formula & system & theory & remark & direction-averaged optical permittivity \\
\hline
polar orthorhombic (Pca21) HfO2 with Ce on 9.38% of the cation sites & stress-free, one quasi-random Hf29Ce3O64 cell & PBEsol & not checked against measurements & 5.41 \\
monoclinic P21/c ZrO$_{2}$ co-doped with La (6.25%) and W (3.12%) on the cation sublattice & fully relaxed Zr$_{29}$La$_{2}$WO$_{64}$ supercell, one special quasi-random structure & r²SCAN & not checked against measurements & 4.88 \\
t-phase ZrO$_{2}$ (space group P42/nmc) with 12.5 cation% Al and 6.25 cation% W & fully relaxed Zr$_{26}$Al$_{4}$W$_{2}$O$_{64}$ supercell, one special quasi-random structure & r²SCAN & not checked against measurements; the tetragonal cell is distorted, and is tetragonal only on average & 4.90 \\
Mn-doped m-ZrO$_{2}$ (P21/c), 3.12 cat% Mn, with 1.56% compensating O vacancies & fully relaxed Zr$_{31}$MnO$_{63}$ supercell, one special quasi-random structure & HSE06 & not checked against measurements & 4.48 \\
polar orthorhombic (Pca21) Hf$_{0.5}$Zr$_{0.5}$O$_{2}$ with Cr on 6.25% of the cation sites and compensating vacancies on 1.56% of the O sites & fully relaxed Hf$_{15}$Zr$_{15}$Cr$_{2}$O$_{63}$ supercell, one special quasi-random structure & PBEsol & not checked against measurements & 5.42 \\
monoclinic P21/c HfO$_{2}$ doped with 25% Sn on the cation sites & fully relaxed Hf$_{24}$Sn$_{8}$O$_{64}$ supercell, one special quasi-random structure & LDA & not checked against measurements & 4.95 \\
tetragonal (P42/nmc) ZrO2 with Ta on 3.12% of the cation sites and N on 1.56% of the anion sites & stress-free, one quasi-random Zr31TaO63N cell & r²SCAN & not checked against measurements & 5.14 \\
polar orthorhombic (Pca21) Hf$_{0.5}$Zr$_{0.5}$O$_{2}$ with Nd on 18.8% of the cation sites and compensating vacancies on 4.69% of the O sites & fully relaxed Hf$_{13}$Zr$_{13}$Nd$_{6}$O$_{61}$ supercell, one special quasi-random structure & r²SCAN+rVV10 & not checked against measurements; the polar phase is strongly distorted & 4.74 \\
monoclinic P21/c HfO$_{2}$ co-doped with In (6.25%) and Nb (6.25%) on the cation sublattice & fully relaxed Hf$_{28}$In$_{2}$Nb$_{2}$O$_{64}$ supercell, one special quasi-random structure & LDA & not checked against measurements & 5.11 \\
monoclinic (P21/c) HfO2 with Lu on 12.5% of the cation sites and compensating vacancies on 3.12% of the O sites & stress-free, one quasi-random Hf28Lu4O62 cell & HSE06 & not checked against measurements & 4.14 \\
Hf$_{0.5}$Zr$_{0.5}$O$_{2}$:(In,Ta) in the polar Pca2₁ phase, on 6.25% and 6.25% of cation sites respectively & fully relaxed Hf$_{14}$Zr$_{14}$In$_{2}$Ta$_{2}$O$_{64}$ supercell, one special quasi-random structure & LDA & not checked against measurements & 5.37 \\
germanium-doped tetragonal-phase Hf$_{0.5}$Zr$_{0.5}$O$_{2}$ (P42/nmc), doping level 6.25% of cation sites & in-plane lattice fixed to the polar phase's (111) plane at +2% biaxial strain, most stable orientation of this phase, one Hf$_{15}$Zr$_{15}$Ge$_{2}$O$_{64}$ special quasirandom structure & r²SCAN+rVV10 & not checked against measurements; the tetragonal cell is distorted, and is tetragonal only on average & 4.82 \\
Sc-doped m-HfO$_{2}$ (P21/c), 12.5 cat% Sc, with 3.12% compensating O vacancies & fully relaxed Hf$_{28}$Sc$_{4}$O$_{62}$ supercell, one special quasi-random structure & r²SCAN & not checked against measurements & 4.47 \\
tetragonal (P42/nmc) Hf0.5Zr0.5O2 with Al on 6.25% of the cation sites and Ta on 6.25% of the cation sites & clamped to the polar phase's (001) plane at +2% biaxial strain, in its own lowest orientation, one quasi-random Hf14Zr14Al2Ta2O64 cell & PBEsol & not checked against measurements; the tetragonal cell is distorted, and is tetragonal only on average & 5.12 \\
tetragonal (P42/nmc) HfO2 with Sc on 6.25% of the cation sites and compensating vacancies on 1.56% of the O sites & clamped to the polar phase's (111) plane at -1% biaxial strain, in its own lowest orientation, one quasi-random Hf30Sc2O63 cell & r²SCAN+rVV10 & not checked against measurements; the tetragonal cell is distorted, and is tetragonal only on average & 4.71 \\
Ni-doped, O-deficient tetragonal HfO$_{2}$ (P42/nmc) with Ni on 9.38% of cation sites and compensating vacancies on 4.69% of O sites & fully relaxed Hf$_{29}$Ni$_{3}$O$_{61}$ supercell, one special quasi-random structure & r²SCAN & not checked against measurements; the tetragonal cell is distorted, and is tetragonal only on average & 4.71 \\
titanium-doped tetragonal-phase HfO$_{2}$ (P42/nmc), doping level 9.38% of cation sites & fully relaxed Hf$_{29}$Ti$_{3}$O$_{64}$ supercell, one special quasi-random structure & HSE06 & not checked against measurements; the tetragonal cell is distorted, and is tetragonal only on average; the cell is held, and may deform if free & 4.51 \\
HfO$_{2}$ (monoclinic, P21/c) with an overall Al cation-site occupancy of 12.5%, a compensating O-site vacancy fraction of 3.12% and dopants filling in sequence consecutive cation planes parallel to the polar phase's ac plane & fully relaxed Hf$_{28}$Al$_{4}$O$_{62}$ supercell & r²SCAN & not checked against measurements & 4.31 \\
polar orthorhombic Hf$_{0.25}$Zr$_{0.75}$O$_{2}$ (space group 29) with a cation-site Ce fraction of 6.25% & fully relaxed Zr$_{23}$Hf$_{7}$Ce$_{2}$O$_{64}$ supercell, one special quasi-random structure & PBEsol & not checked against measurements & 5.59 \\
tin-doped tetragonal-phase Hf$_{0.5}$Zr$_{0.5}$O$_{2}$ (P42/nmc), doping level 37.5% of cation sites & fully relaxed Sn$_{12}$Hf$_{10}$Zr$_{10}$O$_{64}$ supercell, one special quasi-random structure & LDA & not checked against measurements; the cell is held, and may deform if free & 5.19 \\
La-doped, O-deficient tetragonal Hf$_{0.5}$Zr$_{0.5}$O$_{2}$ (P42/nmc) with La on 12.5% of cation sites and compensating vacancies on 3.12% of O sites & in-plane lattice fixed to the polar phase's (111) plane at -2% biaxial strain, most stable orientation of this phase, one Hf$_{14}$Zr$_{14}$La$_{4}$O$_{62}$ special quasirandom structure & r²SCAN & not checked against measurements; the tetragonal cell is distorted, and is tetragonal only on average & 4.81 \\
ZrO$_{2}$ in the monoclinic P21/c phase with cation-site fractions of 6.25% Ga and 6.25% Sc and a compensating O-site vacancy fraction of 3.12% & fully relaxed Zr$_{28}$Ga$_{2}$Sc$_{2}$O$_{62}$ supercell, one special quasi-random structure & PBEsol & not checked against measurements & 5.17 \\
polar orthorhombic (Pca21) ZrO2 with K on 6.25% of the cation sites and compensating vacancies on 4.69% of the O sites & stress-free, one quasi-random Zr30K2O61 cell & LDA & not checked against measurements; a more distorted form of the stress-free polar phase is lower & 5.30 \\
ZrO$_{2}$ in the monoclinic P21/c phase with cation-site fractions of 6.25% Al and 6.25% Y and a compensating O-site vacancy fraction of 3.12% & fully relaxed Zr$_{28}$Al$_{2}$Y$_{2}$O$_{62}$ supercell, one special quasi-random structure & PBEsol & not checked against measurements & 5.06 \\
polar orthorhombic (Pca21) Hf0.5Zr0.5O2 with Al on 6.25% of the cation sites, Gd on 6.25% of the cation sites and compensating vacancies on 3.12% of the O sites & stress-free, one quasi-random Hf14Zr14Al2Gd2O62 cell & PBEsol & not checked against measurements & 5.16 \\
polar orthorhombic Hf$_{0.5}$Zr$_{0.5}$O$_{2}$ (space group 29) with a cation-site Ce fraction of 9.38% & fully relaxed Zr$_{15}$Hf$_{14}$Ce$_{3}$O$_{64}$ supercell, one special quasi-random structure & r²SCAN & not checked against measurements & 5.08 \\
tetragonal (P42/nmc) ZrO2 with La on 6.25% of the cation sites and H on 3.12% of the anion sites & stress-free, one quasi-random Zr30La2O62H2 cell & r²SCAN & not checked against measurements & 5.06 \\
yttrium- and titanium-doped Pca2_1 HfO$_{2}$ with the two dopants on 6.25% and 3.12% of the cation sites respectively and 1.56% of the O sites vacant for charge compensation & fully relaxed Hf$_{29}$Y$_{2}$TiO$_{63}$ supercell, one special quasi-random structure & LDA & not checked against measurements & 5.14 \\
polar orthorhombic (Pca21) HfO2 with Nd on 18.8% of the cation sites and compensating vacancies on 4.69% of the O sites & stress-free, one quasi-random Hf26Nd6O61 cell & PBEsol & not checked against measurements; the polar phase is strongly distorted & 4.99 \\
tetragonal (P42/nmc) ZrO2 with Si on 6.25% of the cation sites and Ce on 6.25% of the cation sites & stress-free, one quasi-random Zr28Si2Ce2O64 cell & PBEsol & not checked against measurements; the cell is held, and may deform if free & 5.65 \\
Gd-doped, O-deficient tetragonal HfO$_{2}$ (P42/nmc) with Gd on 6.25% of cation sites and compensating vacancies on 1.56% of O sites & in-plane lattice fixed to the polar phase's (001) plane at +3% biaxial strain, most stable orientation of this phase, one Hf$_{30}$Gd$_{2}$O$_{63}$ special quasirandom structure & r²SCAN+rVV10 & not checked against measurements; the tetragonal cell is distorted, and is tetragonal only on average & 4.52 \\
ZrO$_{2}$ in the monoclinic P21/c phase with cation-site fractions of 12.5% La and 6.25% Si and a compensating O-site vacancy fraction of 3.12% & fully relaxed Zr$_{26}$La$_{4}$Si$_{2}$O$_{62}$ supercell, one special quasi-random structure & r²SCAN & not checked against measurements & 4.61 \\